Computed values

[GGA-PBE] VW₃Ge₂Si₆ (C2/m, monoclinic): D(E) averaged from about 0.4 eV below to about 0.4 eV above E_F = 0.252 states/eV per atom
[rVV10] NbSn₂S₆ (P3̄m1, trigonal): D(E) averaged from about 0.4 eV below to about 0.4 eV above E_F = 0.260 states/eV per atom
[PBE+D3(BJ)] HfReS₂Se₂ (P6̄m2, hexagonal), neutral antisite S on the Se sublattice (S_Se), 24-atom host supercell: D(E) averaged from about 0.4 eV below to about 0.4 eV above E_F = 0.410 states/eV per atom
[LDA] Zr₂MoRh₃ (R3̄m, rhombohedral) (remark: doubtful: the average over energy may be far from the value at the Fermi level itself, and can even change the other way): D(E) averaged from about 0.4 eV below to about 0.4 eV above E_F = 0.934 states/eV per atom
[revPBE] Hf₂Sn₂S₃TeSe₄ (Pm, monoclinic): D(E) averaged from about 0.4 eV below to about 0.4 eV above E_F = 0.186 states/eV per atom
[LDA] Fe₂PCl, sheet: D(E) averaged from about 0.4 eV below to about 0.4 eV above E_F = 0.888 states/eV per atom, spin polarization ratio near the Fermi energy = -13.91 %
[GGA-PBE] Ce₂Ni₅Cu₅ (Amm2, orthorhombic) (remark: doubtful): D(E) averaged from about 0.4 eV below to about 0.4 eV above E_F = 1.351 states/eV per atom, spin polarization ratio near the Fermi energy = 13.94 %
[GGA-PBEsol] HfMo₂ (Fd3̄m, cubic), Hf-site Sc (Sc_Hf), x_Sc = 12.5%: D(E) averaged from about 0.4 eV below to about 0.4 eV above E_F = 0.618 states/eV per atom
[LDA] Mo₂CuAl₅ (P4/mmm, tetragonal), Al-site Hg (Hg_Al) (next to 6 Al, 2 Cu and 4 Mo), x_Hg = 10% (remark: doubtful): D(E) averaged from about 0.4 eV below to about 0.4 eV above E_F = 0.303 states/eV per atom
[r²SCAN+rVV10] WVS₂Se₂ (P3m1, trigonal): D(E) averaged from about 0.4 eV below to about 0.4 eV above E_F = 0.167 states/eV per atom, spin polarization ratio near the Fermi energy = -32.64 %, maximum spin magnetic moment on a single atom = 0.875 μB
[r²SCAN] α-WB (I41/amd): D(E) averaged from about 0.4 eV below to about 0.4 eV above E_F = 0.291 states/eV per atom
[WC] NbSnS₂ (P6₃/mmc, hexagonal), Sn-site Mn (Mn_Sn), 1 of 8 replaced: D(E) averaged from about 0.4 eV below to about 0.4 eV above E_F = 0.350 states/eV per atom, spin polarization ratio near the Fermi energy = 2.37 %, total spin moment per cell = 4.219 μB, maximum spin magnetic moment on a single atom = 4.299 μB
[r²SCAN] CdSnAs₂ (R3̄m, rhombohedral), neutral Cd interstitial (Cdᵢ), 28-atom host supercell: D(E) averaged from about 0.4 eV below to about 0.4 eV above E_F = 0.404 states/eV per atom
[LDA] ZrTiC2 (P4/mmm), neutral C vacancy (next to 2 Ti and 4 Zr), 32-atom cell: D(E) averaged from about 0.4 eV below to about 0.4 eV above E_F = 0.231 states/eV per atom
[GGA-PBEsol] Ta₅As₄ (I4/m, tetragonal), neutral vacancy on the As sublattice (V_As), 27-atom host supercell: D(E) averaged from about 0.4 eV below to about 0.4 eV above E_F = 0.395 states/eV per atom
[LDA] YScB₄ (Pmmm, orthorhombic): D(E) averaged from about 0.4 eV below to about 0.4 eV above E_F = 0.328 states/eV per atom
[GGA-PBE] PdCd₂Al (Pm, monoclinic): D(E) averaged from about 0.4 eV below to about 0.4 eV above E_F = 0.328 states/eV per atom
[GGA-PBEsol] SnSi2CGe2 (P1): D(E) averaged from about 0.4 eV below to about 0.4 eV above E_F = 0.189 states/eV per atom
[MS2] InGaSb₂ (R3m, rhombohedral) (remark: doubtful): D(E) averaged from about 0.4 eV below to about 0.4 eV above E_F = 0.051 states/eV per atom
[r²SCAN] Sc₆GaTe₂ (P6̄2m, hexagonal), neutral vacancy on the Sc sublattice (V_Sc) (12-fold site), 27-atom host supercell: D(E) averaged from about 0.4 eV below to about 0.4 eV above E_F = 0.929 states/eV per atom
[optB86b-vdW] TiMoTe₄, sheet: D(E) averaged from about 0.4 eV below to about 0.4 eV above E_F = 0.700 states/eV per atom
[GGA-PBE] B₂CTe, sheet: D(E) averaged from about 0.4 eV below to about 0.4 eV above E_F = 0.243 states/eV per atom
[LAK] NbSnS₄ (P3̄m1, trigonal), S-site Sb (Sb_S) (next to 3 Nb), x_Sb = 25%: D(E) averaged from about 0.4 eV below to about 0.4 eV above E_F = 0.322 states/eV per atom
[GGA-PBE] TaNbP₂ (Cm, monoclinic): D(E) averaged from about 0.4 eV below to about 0.4 eV above E_F = 0.213 states/eV per atom
[GGA-PBEsol] PdPb₂ (I4/mcm, tetragonal), Pb-site Ga (Ga_Pb), 1 of 16 replaced: D(E) averaged from about 0.4 eV below to about 0.4 eV above E_F = 0.488 states/eV per atom
[GGA-PBE] Na₂CdPb (F4̄3m, cubic), Cd-site Bi (Bi_Cd), 1 of 8 replaced: D(E) averaged from about 0.4 eV below to about 0.4 eV above E_F = 0.272 states/eV per atom
[GGA-PBEsol] TiSe2, Sc substituting for Ti in a sheet, 14.3% Sc: D(E) averaged from about 0.4 eV below to about 0.4 eV above E_F = 0.220 states/eV per atom
[r²SCAN] SnGeSi (P3m1, trigonal), neutral vacancy on the Sn sublattice (V_Sn) (next to 4 Ge), 24-atom host supercell: D(E) averaged from about 0.4 eV below to about 0.4 eV above E_F = 0.278 states/eV per atom
[r²SCAN] Ru₃Sb (Pm3̄m, cubic): D(E) averaged from about 0.4 eV below to about 0.4 eV above E_F = 1.525 states/eV per atom
[r²SCAN] SrPd2AsP (I4mm): D(E) averaged from about 0.4 eV below to about 0.4 eV above E_F = 0.411 states/eV per atom
[MS2] fcc Ag, substitutional Au atom (Au_Ag), x_Au = 12.5% (remark: doubtful: the k-mesh, or the interpolation on it, may be too coarse): D(E) averaged from about 0.4 eV below to about 0.4 eV above E_F = 0.283 states/eV per atom
[PBE+D3(BJ)] TaNbS₂Te₂ (P6̄m2, hexagonal), Te-site Br (Br_Te), x_Br = 12.5%: D(E) averaged from about 0.4 eV below to about 0.4 eV above E_F = 0.664 states/eV per atom